1. VSe2H in No. 160, 2D form, 2 layers: DFT (LDA) calculated Eg 1.05 eV
2. Ni-Ag-Al compound Ni2AgAl3 in No. 156: DFT-r2SCAN calculated Eg 0.00 eV
3. IrPTe in No. 29: DFT-HSE06 calculated Eg 1.39 eV
4. lanthanum cobalt carbide LaCoC in No. 14, (010)-oriented surface, 6.2 Å film: HSE12s+SOC calculated Eg 0.16 eV
5. La2Ti2O7, (110) film, about 12 Å thick (on the ordered crystal's own axes): DFT-HSE06 calculated Eg 5.49 eV
6. zirconium cobalt nickel silicide Zr4CoNi3Si4 in No. 6: MS-PBEl calculated Eg 0.00 eV
7. In4AlAs3Sb2 in No. 8, (010)-oriented surface, 8.7 Å film: DFT-PBEsol calculated Eg 0.91 eV
8. NaLiRaSnSe4 in No. 82: MS-PBEl calculated Eg 2.39 eV
9. scandium titanium tin oxide Sc2Ti2Sn2O in No. 139: DFT-PBEsol calculated Eg 0.00 eV
10. Co-Ga-Al compound Co5Ga4Al in No. 123, (101)-oriented surface, 11.1 Å film: DFT-r2SCAN (remark: doubtful) calculated Eg 0.00 eV
11. calcium platinum hydride CaPtH4, film, in (001) orientation,, about 10 Å thick (on the ordered crystal's own axes), with F for the outermost H: HSE12 calculated Eg 2.81 eV
12. La-Rh-Co compound La6RhCo2 in No. 162, (11-20)-oriented surface, 10.4 Å film: DFT-HSE06 calculated Eg 0.00 eV
13. Mn-Fe-Al compound MnFeAl2 in No. 225, (110)-oriented surface, 8.2 Å film: DFT-HSE06 calculated Eg 0.00 eV
14. Cu2HfSSe2 in No. 12, (001)-oriented surface, 6.6 Å film: DFT-PBEsol calculated Eg 0.44 eV
15. neodymium scandium oxide NdScO4 in No. 8: DFT-HSE06 calculated Eg 4.67 eV
16. CaRuIrSi2 in I-4m2: DFT (LDA) calculated Eg 0.00 eV